Calculated properties

| Formula | System | Functional | Remark | Initial-state In 1s binding-energy shift (relative to its element's mean in the defect-free film) [eV] | Initial-state In 1s binding-energy shift (relative to the same atom without the defect) [eV] |
|---|---|---|---|---|---|
| indium gallium oxide (amorphous, 1 In per 2 Ga) | In atom (bonded to 7 O; 3.36 Å from the defect) at an O vacancy holding two H (charge +2; as one H on metal and a hydroxyl; the missing O was bonded to 1 In and 2 Ga; nearest metals Ga at 1.9 Å, In at 2.2 Å, Ga at 2.5 Å, Ga at 2.8 Å and Ga at 3.6 Å) | DFT (r2SCAN) | not checked against measurements; a learned potential made the glass; without the cell's charged background, about 0.2 eV higher per unit of positive charge; with the core hole its sign may differ | 0.45 | 0.47 |
| In-Ga-Zn oxide (amorphous, 5:1:6 metal atomic ratio) | In atom (bonded to 4 O and 1 H; to 5 O without the defect; 2.02 Å from the defect) at interstitial H (charge -1; as H on metal; nearest metals Zn at 1.6 Å, In at 2.0 Å, In at 3.3 Å, In at 3.3 Å and Zn at 3.4 Å) | DFT (r2SCAN) | not checked against measurements; a learned potential made the glass; usually not the lowest form at this charge; without the cell's charged background, about 0.2 eV higher per unit of positive charge; with the core hole its sign may differ | 0.17 | 0.53 |
| In-Ga-Zn oxide (amorphous, 3:1:1 metal atomic ratio) | In atom (neighbours O at 2.06, 2.13, 2.13, 2.14 and 2.23 Å; nearest metal In at 3.14 Å; 2.22 Å from the defect) at an O vacancy (charge +2; the missing O was bonded to 2 In and 1 Ga; nearest metals Ga at 2.1 Å, In at 2.2 Å, In at 2.3 Å, In at 3.1 Å and Zn at 3.4 Å) | DFT (r2SCAN) | not checked against measurements; a learned potential made the glass; without the cell's charged background, about 0.2 eV higher per unit of positive charge; with the core hole its sign may differ | 0.18 | 0.51 |
| In-Ga-Zn oxide (amorphous, 2:3:1 metal atomic ratio) | In atom (bonded to 5 O; to 6 O without the defect; 2.36 Å from the defect) at an O vacancy holding one H (charge -1; as H on metal; the missing O was bonded to 2 In and 1 Ga; nearest metals In at 1.6 Å, Ga at 2.4 Å, In at 2.4 Å, Ga at 2.8 Å and Zn at 3.1 Å) | DFT (r2SCAN) | not checked against measurements; a learned potential made the glass; metals trap two of the electrons, and in HSE06 such forms are almost never as stable as charge +1; without the cell's charged background, about 0.2 eV higher per unit of positive charge; with the core hole its sign may differ | 0.16 | 0.34 |
| In-Ga-Zn oxide (amorphous, 3:1:2 metal atomic ratio) | In atom (bonded to 6 O; 3.97 Å from the defect) at an O vacancy with one H 3.3 Å away (charge -1; as H on metal; the missing O was bonded to 3 In and 1 Zn; the metals nearest to the vacant site are In at 1.7 Å, In at 2.1 Å, In at 2.5 Å, In at 2.7 Å and Zn at 3.7 Å) | DFT (r2SCAN) | not checked against measurements; a learned potential made the glass; it may ionize in a larger cell; metals trap two of the electrons, and in HSE06 such forms are almost never as stable as charge +1; without the cell's charged background, about 0.2 eV higher per unit of positive charge; with the core hole its sign may differ | -0.20 | 0.03 |
| amorphous In-Ga-Zn oxide (In:Ga:Zn = 2:1:3) | In atom (neighbours O at 2.07, 2.22, 2.24 and 2.29 Å; H at 1.78 Å; nearest metal In at 3.29 Å; 1.78 Å from the defect) at an O vacancy holding two H (charge +2; as one H on metal and a hydroxyl; the missing O was bonded to 3 In and 1 Zn; nearest metals In at 2.0 Å, Zn at 2.3 Å, In at 2.4 Å, In at 2.8 Å and Zn at 2.8 Å) | DFT (r2SCAN) | not checked against measurements; a learned potential made the glass; without the cell's charged background, about 0.2 eV higher per unit of positive charge; with the core hole its sign may differ | 0.58 | 0.34 |
| indium zinc oxide (amorphous, 5 In per 1 Zn) | In atom (with a share of the trapped electrons; neighbours O at 2.05, 2.06 and 2.43 Å; nearest metal In at 2.91 Å; 2.26 Å from the defect) at an O vacancy (charge 0; the missing O was bonded to 3 In; nearest metals In at 2.3 Å, In at 2.3 Å, In at 2.4 Å, In at 2.8 Å and In at 3.2 Å) | DFT (r2SCAN) | not checked against measurements; a learned potential made the glass; with the core hole its sign may differ | 0.62 | 0.02 |
| amorphous InGaZnO4 generated with a cooling rate of 3 K/ps | In atom (bonded to 4 O; to 5 O without the defect; 2.40 Å from the defect) at an O vacancy holding one H (charge +1; as H on metal; the missing O was bonded to 2 In and 2 Zn; nearest metals Zn at 1.9 Å, In at 2.0 Å, Zn at 2.3 Å, In at 2.4 Å and Ga at 3.4 Å) | DFT (r2SCAN) | not checked against measurements; a learned potential made the glass; without the cell's charged background, about 0.2 eV higher per unit of positive charge; with the core hole its sign may differ | 0.59 | 0.62 |
| indium zinc oxide (amorphous, 1 In per 2 Zn) | In atom (bonded to 6 O; 3.63 Å from the defect) at two interstitial H from a split H2 (charge 0; as one H on metal and a hydroxyl; the metals nearest to either H are Zn at 1.6 Å, Zn at 2.4 Å, Zn at 2.4 Å, Zn at 2.5 Å and In at 2.6 Å) | DFT (r2SCAN) | not checked against measurements; a learned potential made the glass; with the core hole its sign may differ | 0.01 | 0.05 |
| amorphous In-Ga-Zn oxide (In:Ga:Zn = 3:2:1) | In atom (bonded to 5 O; 3.85 Å from the defect) at an O vacancy (charge 0; the missing O was bonded to 2 In, 1 Ga and 1 Zn; nearest metals Ga at 1.5 Å, In at 2.1 Å, In at 2.6 Å, Zn at 2.9 Å and Zn at 3.0 Å) | DFT (r2SCAN) | not checked against measurements; a learned potential made the glass; with the core hole its sign may differ | 0.57 | 0.15 |
| indium zinc oxide (amorphous, 2 In per 1 Zn) | In atom (bonded to 5 O; 3.97 Å from the defect) at interstitial H (charge +1; as a hydroxyl; nearest metals In at 2.5 Å, In at 2.6 Å, Zn at 2.7 Å, In at 2.8 Å and Zn at 2.9 Å) | DFT (r2SCAN) | not checked against measurements; a learned potential made the glass; without the cell's charged background, about 0.2 eV higher per unit of positive charge; with the core hole its sign may differ | 0.12 | 0.02 |
| amorphous In-Ga-Zn oxide (In:Ga:Zn = 10:1:1) | In atom (bonded to 5 O; 2.78 Å from the defect) at an O vacancy holding two H (charge +2; as one H on metal and a hydroxyl; the missing O was bonded to 3 In and 1 Ga; nearest metals Ga at 1.8 Å, In at 2.2 Å, In at 2.5 Å, In at 2.8 Å and In at 3.6 Å) | DFT (r2SCAN) | not checked against measurements; a learned potential made the glass; includes a lasting rearrangement of the glass; without the cell's charged background, about 0.2 eV higher per unit of positive charge; with the core hole its sign may differ | 0.62 | -0.20 |
| indium zinc oxide (amorphous, 1 In per 5 Zn) | In atom (bonded to 5 O; 3.75 Å from the defect) at an O vacancy (charge 0; the missing O was bonded to 4 Zn; nearest metals Zn at 1.6 Å, Zn at 1.7 Å, Zn at 1.8 Å, Zn at 2.0 Å and Zn at 3.4 Å) | DFT (r2SCAN) | not checked against measurements; a learned potential made the glass; with the core hole its sign may differ | 0.10 | 0.06 |
| indium gallium oxide (amorphous, 1 In per 5 Ga) | In atom (bonded to 5 O; to 6 O without the defect; 2.50 Å from the defect) at an O vacancy holding one H (charge +1; as H on metal; the missing O was bonded to 1 In and 2 Ga; nearest metals Ga at 1.6 Å, Ga at 2.0 Å, In at 2.5 Å, Ga at 3.3 Å and Ga at 3.6 Å) | DFT (r2SCAN) | not checked against measurements; a learned potential made the glass; without the cell's charged background, about 0.2 eV higher per unit of positive charge; with the core hole its sign may differ | 0.21 | 0.34 |
| In2O3 with an amorphous structure | In atom (bonded to 5 O; 2.80 Å from the defect) at interstitial H (charge -1; as a hydroxyl; nearest metals In at 2.3 Å, In at 2.7 Å, In at 2.7 Å, In at 2.8 Å and In at 3.1 Å) | DFT (r2SCAN) | not checked against measurements; a learned potential made the glass; it may ionize in a larger cell; metals trap two of the electrons, and in HSE06 such forms are almost never as stable as charge +1; includes a lasting rearrangement of the glass; without the cell's charged background, about 0.2 eV higher per unit of positive charge; with the core hole its sign may differ | -0.04 | -0.36 |
| In-Ga-Zn oxide (amorphous, 5:1:3 metal atomic ratio) | In atom (bonded to 6 O; 2.61 Å from the defect) at interstitial H (charge -1; as a hydroxyl; nearest metals In at 2.5 Å, In at 2.5 Å, Zn at 2.5 Å, In at 2.6 Å and In at 2.7 Å) | DFT (r2SCAN) | not checked against measurements; a learned potential made the glass; it may ionize in a larger cell; metals trap two of the electrons, and in HSE06 such forms are almost never as stable as charge +1; includes a lasting rearrangement of the glass; without the cell's charged background, about 0.2 eV higher per unit of positive charge; with the core hole its sign may differ | 0.18 | 0.15 |